Simulation summary

ZrCoZn (space group Cmcm), +0.8% uniaxial strain along [001] | DFT (r2SCAN) | longest center-to-vertex distance in the Zr coordination polyhedron 3.337 Å | mean transverse strain ε_trans -0.249 %
TiZr2S2Se4 (space group C2/m), +2.25% biaxial strain in the (010) plane | rVV10 | longest center-to-vertex distance in the Zr coordination polyhedron 2.725 Å | (010) out-of-plane strain -0.660 %
ZrTi2SnS8 (space group P2/m), +1.5% biaxial strain in the (001) plane | r2SCAN+D3(BJ) | longest center-to-vertex distance in the Zr coordination polyhedron 2.589 Å | (001) out-of-plane strain -0.864 %
BaZrAsPO8 (space group Cm), -2.4% biaxial strain in the (001) plane | DFT (r2SCAN) | longest center-to-vertex distance in the Zr coordination polyhedron 2.102 Å | (001) out-of-plane strain 1.631 %
ZrTi2O6 (space group Cm), at 7.5 GPa | DFT (r2SCAN) | longest center-to-vertex distance in the Zr coordination polyhedron 2.317 Å | dilatation ΔV/V -3.861 %
Zr2TaNbO8F2 (space group P2), +0.75% biaxial strain in the (001) plane | hybrid DFT (HSE06) | longest center-to-vertex distance in the Zr coordination polyhedron 2.390 Å | (001) out-of-plane strain -0.561 %
ZrSi2C3 (space group Imm2), -1.2% biaxial strain in the (100) plane | hybrid DFT (HSE06) | longest center-to-vertex distance in the Zr coordination polyhedron 2.196 Å | (100) out-of-plane strain 0.525 %
ZrGe (space group Cmcm), +1.5% biaxial strain in the (001) plane | DFT (r2SCAN) | longest center-to-vertex distance in the Zr coordination polyhedron 3.073 Å | (001) out-of-plane strain -1.219 %
Pb2HfZrO6 (space group P1) | DFT-PBEsol | longest center-to-vertex distance in the Zr coordination polyhedron 2.246 Å
KZrF5 (space group Immm), -1.5% biaxial strain in the (001) plane | DFT (r2SCAN) | longest center-to-vertex distance in the Zr coordination polyhedron 2.063 Å | (001) out-of-plane strain 0.107 %
ZrTiSe4 (space group P2/m), +3% biaxial strain in the (100) plane | rVV10 | longest center-to-vertex distance in the Zr coordination polyhedron 2.731 Å | (100) out-of-plane strain -1.884 %
CuBiZrS4 (space group Imma), at 1 GPa | DFT (r2SCAN) | longest center-to-vertex distance in the Zr coordination polyhedron 2.607 Å | dilatation ΔV/V -1.347 %
Ba2YZrO6 (space group C2/m), -1.2% biaxial strain in the (001) plane | DFT (r2SCAN) | longest center-to-vertex distance in the Zr coordination polyhedron 2.097 Å | (001) out-of-plane strain 1.075 %
BaZrF6 (space group Cmme) | hybrid DFT (HSE06) | longest center-to-vertex distance in the Zr coordination polyhedron 2.236 Å
MgZr3N (space group Pmmm), -3.6% biaxial strain in the (100) plane | DFT (r2SCAN) | longest center-to-vertex distance in the Zr coordination polyhedron 2.260 Å | (100) out-of-plane strain 1.862 %
beta-ZrSi (space group Cmcm), +1.2% uniaxial strain along [010] | DFT (r2SCAN) | longest center-to-vertex distance in the Zr coordination polyhedron 2.931 Å | mean transverse strain ε_trans -0.220 %
Ba2LaZrO6 (space group C2/m), -2.4% uniaxial strain along [010] | DFT (r2SCAN) | longest center-to-vertex distance in the Zr coordination polyhedron 2.117 Å | mean transverse strain ε_trans 0.666 %
Zr4CN (space group Cmmm), +2% biaxial strain in the (010) plane | DFT (r2SCAN) | longest center-to-vertex distance in the Zr coordination polyhedron 2.338 Å | (010) out-of-plane strain -1.214 %
ZrS3 (space group P21/m), -3.6% biaxial strain in the (001) plane | r2SCAN+D3(BJ) | longest center-to-vertex distance in the Zr coordination polyhedron 2.649 Å | (001) out-of-plane strain 2.058 %
Rb2ZrClI3Br2 (space group Cm), +2% uniaxial strain along [001] | DFT (r2SCAN) | longest center-to-vertex distance in the Zr coordination polyhedron 2.896 Å | mean transverse strain ε_trans -0.465 %
Zr2PbGeS6Se2 (space group Cm), -0.5% biaxial strain in the (100) plane | r2SCAN+D3(BJ) | longest center-to-vertex distance in the Zr coordination polyhedron 2.859 Å | (100) out-of-plane strain 0.566 %
Zr2CoNi (space group P21/m), at 4 GPa | DFT (r2SCAN) | longest center-to-vertex distance in the Zr coordination polyhedron 2.776 Å | dilatation ΔV/V -2.521 %